DFT results

DFT-HSE06 predicts that a (010)-oriented surface of monoclinic WTiO5 (space group Cm, #8) (5.7 Å thick film) has an E_vac − E_VBM of 7.93 eV.

DFT-r2SCAN gives Sb substituting for Te (next to 1 Ga and 2 In) in a sheet of In2Ga4Te3S3 (16.7% Sb) a vertical height h between the lowest and highest atoms of 5.605 Å, a mean distance between the dopant and its 3 nearest neighbours of 2.799 Å and a relative variation of the area per atom of -1.433 %.

r²SCAN+SOC gives H_i⁰ in cubic SnPdBa (space group P213, #198) (supercell size: 24 atoms, reference: pure elements) (remark: doubtful: it includes the strain energy of another functional's geometry) a formation energy E_f of -0.10 eV.

DFT-r2SCAN predicts that a (11-20)-oriented surface of hexagonal PdEuP (space group P63/mmc, #194) (6.2 Å thick film) has a magnetic moment per atom of 2.20 μ_B/atom.